First-principles data

When a substitutional O impurity at the S site neighboring a substitutional Ta impurity at the Mo site in molybdenite (molybdenum disulphide) (space group P63/mmc, No. 194) (2H, expt. lattice constants, q = -1, Cs defect symmetry) is calculated with RPBE, the oxygen–tantalum bond distance in the defect center is 2.076 Å.
When an O atom (bonded to Ta of the surface; one of 2 alike) of reacted O2 (split into 2 × O (on Ta)) on bare cubic TaN(100), distorted (coverage 0.65 per nm²) is calculated with r2SCAN+rVV10 (remark: the thin slab distorts; the surface is metastable, as it has a lower form; other products may be lower), the distance from adsorbate O to the bonded surface Ta atom is 1.72 Å and the height along the surface normal, measured from the adsorbate-free slab's topmost heavy atom is 1.7 Å.